First-principles data

formula	space group	method	remark	result
orthorhombic Al<sub>5</sub>Sb<sub>3</sub>Se<sub>3</sub>	Pmm2	r2SCAN+rVV10 and r2SCAN	signs depend on the cell's orientation	piezo constant e15 -0.17 C/m²; piezo constant e24 -0.15 C/m²; piezo constant e31 -0.09 C/m²; piezo constant e32 0.01 C/m²; piezo constant e33 -0.01 C/m²
orthorhombic CoPS	Pca2<sub>1</sub>	r2SCAN	signs depend on the cell's orientation	piezo constant e15 0.08 C/m²; piezo constant e24 0.04 C/m²; piezo constant e31 0.18 C/m²; piezo constant e32 -0.09 C/m²; piezo constant e33 -0.03 C/m²
tetragonal Hf<sub>3</sub>Ni<sub>4</sub>Bi<sub>2</sub>Sb<sub>2</sub>	I-42m	r2SCAN	signs depend on the cell's orientation	piezo constant e14 -0.06 C/m²; piezo constant e36 0.00 C/m²
hexagonal Mn<sub>3</sub>TiO<sub>8</sub>	P6<sub>3</sub>mc	r2SCAN+U and HSE06	signs depend on the cell's orientation	piezo constant e15 0.35 C/m²; piezo constant e31 0.55 C/m²; piezo constant e33 0.72 C/m²
MgZnSeS	P3m1	r2SCAN	signs depend on the cell's orientation	piezo constant e15 0.14 C/m²; piezo constant e22 0.10 C/m²; piezo constant e31 0.19 C/m²; piezo constant e33 -0.36 C/m²
half-Heusler TmNiBi	-	r2SCAN	signs depend on the cell's orientation	piezo constant e14 0.20 C/m²
Y3BO6	Cmc21	r2SCAN	signs depend on the cell's orientation	piezo constant e15 0.03 C/m²; piezo constant e24 -0.58 C/m²; piezo constant e31 -0.55 C/m²; piezo constant e32 -0.95 C/m²; piezo constant e33 -0.50 C/m²
Cu2MgGeTe4	I-42m	r2SCAN+rVV10 and r2SCAN	signs depend on the cell's orientation	piezo constant e14 0.01 C/m²; piezo constant e36 0.05 C/m²
trigonal BaSbAsO<sub>6</sub>	P312	r2SCAN	signs depend on the cell's orientation	piezo constant e14 -0.07 C/m²; piezo constant e22 0.25 C/m²
K3MnCrO8	R3m	r2SCAN	signs depend on the cell's orientation	piezo constant e15 -0.04 C/m²; piezo constant e22 0.03 C/m²; piezo constant e31 0.05 C/m²; piezo constant e33 0.10 C/m²
chalcopyrite CuGaS<sub>2</sub>	I-42d	r2SCAN	signs depend on the cell's orientation	piezo constant e14 0.08 C/m²; piezo constant e36 0.09 C/m²
SrYCoO4	I4mm	r2SCAN+U	signs depend on the cell's orientation	piezo constant e15 0.59 C/m²; piezo constant e31 0.31 C/m²; piezo constant e33 -0.61 C/m²
monoclinic LaScGe<sub>2</sub>O<sub>7</sub>	C2	r2SCAN	signs depend on the cell's orientation	piezo constant e34 -0.87 C/m²; piezo constant e36 0.35 C/m²
CoIn2SnO6	R3	r2SCAN+U and HSE06	signs depend on the cell's orientation	piezo constant e11 0.00 C/m²; piezo constant e14 0.13 C/m²; piezo constant e15 -0.01 C/m²; piezo constant e22 0.09 C/m²; piezo constant e31 -0.36 C/m²; piezo constant e33 -0.94 C/m²
tetragonal In<sub>2</sub>Te<sub>3</sub>	I4<sub>1</sub>md	r2SCAN+rVV10 and r2SCAN	signs depend on the cell's orientation	piezo constant e15 -0.10 C/m²; piezo constant e31 -0.11 C/m²; piezo constant e33 0.07 C/m²
orthorhombic InO(OH)	Pmn2<sub>1</sub>	r2SCAN	signs depend on the cell's orientation	piezo constant e15 -0.21 C/m²; piezo constant e24 0.25 C/m²; piezo constant e31 0.18 C/m²; piezo constant e32 0.57 C/m²; piezo constant e33 1.09 C/m²